Calculations on a (10-11)-oriented surface of β-MoSi₂ in #180 (terminated by half a layer of Si, with Si beneath, from the bulk band edges) with r2SCAN meta-GGA yield an ionisation energy of 4.37 eV.
Calculations on a (110)-oriented surface of CoCr₄NiS₈ in #216 (terminated by half a layer of S, with half a layer of Cr, half a layer of S and NiCoCr₂S₄ beneath, from the bulk band edges) with r2SCAN meta-GGA yield an ionisation energy of 5.69 eV.
Calculations on a (013)-oriented surface of Ba₄SSe₂Te in #74 (terminated by half a layer of Ba, with Se₃S beneath, from the bulk band edges) with r2SCAN+rVV10 yield an ionisation energy of 3.77 eV.
With r2SCAN meta-GGA, we obtain for the (001) surface of BaSi2O4(OH)2·2H2O in P21/c (ending in H (out of O3H) over O (out of SiOH), H, SiH (out of SiOH), H, 3 O (out of O3H) and BaO, from the bulk band edges) an ionisation energy of 7.22 eV.
Calculations on a (11-1)-oriented surface of O₅PSb in #15 (terminated by half a layer of Sb, with O beneath, from the bulk band edges) with HSE06 hybrid DFT yield an ionisation energy of 8.59 eV.
With r2SCAN+rVV10, we obtain for a (10-1)-oriented surface of P₂RbS₇V in #5 (S-terminated, with P, S, S and RbVS beneath, from the bulk band edges) an ionisation energy of 5.53 eV.
Calculations on a (221)-oriented surface of BiMg₂O₆V in #63 (terminated by half a layer of O, with half a layer of O and O beneath, from the bulk band edges) with HSE06 hybrid DFT yield an ionisation energy of 7.93 eV.
With HSE06 hybrid DFT, we obtain for a (110)-oriented surface of stannite CuGaSe₄Zn₂ (Zn₂Se₂-terminated, with CuGaSe₂ beneath, from the bulk band edges) an ionisation energy of 5.92 eV.
With HSE06 hybrid DFT, we obtain for a (01-12)-oriented surface of Ba₃O₉Sc₄ in #148 (O-terminated, with Ba beneath, from the bulk band edges) an ionisation energy of 5.11 eV.
Calculations on the (11-1) surface of YCu2O4 in C2/c (ending in O over YO, from the bulk band edges) with HSE06 hybrid DFT yield an ionisation energy of 6.28 eV.
Calculations on a (100)-oriented surface of BiLaNi in #216 (Ni-terminated, with LaBi beneath, from the bulk band edges) with HSE06 hybrid DFT yield an ionisation energy of 3.86 eV.
With HSE06 hybrid DFT, we obtain for the (110) surface of Na3NiH5 in Cmcm (ending in H over Na, from the bulk band edges) an ionisation energy of 4.33 eV.
With r2SCAN+rVV10, we obtain for a (102)-oriented surface of BeHgTe₂ in #122 (Te-terminated, with Hg₂Be₂Te₂ beneath, from the bulk band edges) an ionisation energy of 5.30 eV.
With HSE06 hybrid DFT, we obtain for the (010) surface of Ca2B6O11 in P21/c (ending in O over Ca, O and BO, from the bulk band edges) an ionisation energy of 7.66 eV.
With HSE06 hybrid DFT, we obtain for a (010)-oriented surface of MgNiO₃ in #62 (MgO-terminated, with O beneath, from the bulk band edges) an ionisation energy of 6.34 eV.
Calculations on a (001)-oriented surface of tetragonal ClLaO (Cl-terminated, with La beneath, from the bulk band edges) with r2SCAN meta-GGA yield an ionisation energy of 7.47 eV.
Calculations on a (011)-oriented surface of AgF₆MgNi in #15 (F-terminated, with 2 F beneath, from the bulk band edges) with HSE06 hybrid DFT yield an ionisation energy of 8.64 eV.
Calculations on a (001)-oriented surface of La₂OSe₂ in #62 (Se-terminated, with La, La, O, Se and Se beneath, from the bulk band edges) with r2SCAN+rVV10 yield an ionisation energy of 6.02 eV.
With r2SCAN+rVV10, we obtain for the (010) surface of RbHgSbSe3 in P21/c (ending in half a plane of Hg over RbSe, from the bulk band edges) an ionisation energy of 4.12 eV.
With r2SCAN meta-GGA, we obtain for a (001)-oriented surface of As₄MgSi₂Zn in #82 (terminated by half a layer of As, with MgSi beneath, from the bulk band edges) an ionisation energy of 5.45 eV.
With HSE06 hybrid DFT, we obtain for a (01-1)-oriented surface of AgBiP₂S₆ in #2 (S-terminated, with S and 2 S beneath, from the bulk band edges) an ionisation energy of 6.44 eV.
With r2SCAN+rVV10, we obtain for the (111) surface of cubic BaCl2 in Fm-3m (ending in Cl over Ba, from the bulk band edges) an ionisation energy of 7.57 eV.
With r2SCAN+rVV10, we obtain for a (110)-oriented surface of AlGaTe₄Zn in #82 (terminated by half a layer of GaTe₂, with Te beneath, from the bulk band edges) an ionisation energy of 5.86 eV.
Calculations on a (111)-oriented surface of Cr₄GeS₈ in #216 (Ge-terminated, with 4 S beneath, from the bulk band edges) with r2SCAN meta-GGA yield an ionisation energy of 6.40 eV.